DFT results

| compound | space group | theory | theoretical band gap [eV] |
|---|---|---|---|
| AuTlCl4 | C2/m | DFT-HSE06 | 2.25 |